Simulation summary

Calculations on the (11-1) face of SnMgAgRbO<sub>4</sub> (P2<sub>1</sub>/c) with DFT-r2SCAN yield a surface formation energy of 0.68 J/m².

With DFT-r2SCAN, we obtain for the (11-22) face of PtMgSi (P-62m) a surface formation energy of 1.13 J/m².

Calculations on the (201) face of Cd<sub>2</sub>Hg<sub>2</sub>TeSe<sub>3</sub> (C2) with r²SCAN+rVV10 yield a surface formation energy of 0.35 J/m².

With DFT-r2SCAN, we obtain for the (311) surface of Ta3Co2Si (Fd-3m) a surface formation energy of 2.92 J/m².